First-principles data

Q: What does PBEsol give for C5NbW4 in Amm2?
A: The Debye temperature ΘD from the average sound velocity is 632.9 K.

Q: What does HSE06 give for Bi2PY3 in P-3m1?
A: The minimum optical phonon frequency ω_min at the Γ point (imaginary modes negative) is 72.30 cm⁻¹.